First-principles data

With HISS, we obtain for one Cl atom replacing one O atom in a-InGaZnO₄ cooled at a rate of 3 K ps⁻¹ (at an O site originally bonded to Ga at 1.87 Å, Zn at 2.06 Å, In at 2.12 Å) (remark: a learned potential made the glass; not checked against measurements; one site in one model) a reaction energy for filling the oxygen vacancy with ½Cl₂ (charge state 0 → +1, Fermi level at the CBM, negative if favorable) of -2.36 eV and a reaction energy for filling the oxygen vacancy with ½Cl₂ (charge state +2 → +1, Fermi level at the CBM, negative if favorable) of -3.19 eV.